DFT results

formula & space group & method & heat of formation [eV/atom] \\
\hline
Sc3GeTe & P4/nmm & r²SCAN & -0.99 \\
Sr2CdMoO6 & P21/c, no. 14 & r²SCAN & -2.52 \\
α-gadolinium pyrosilicate & - & r²SCAN & -3.44 \\
LaSiTe3 & P21/c, no. 14 & r2SCAN+rVV10 & -1.02 \\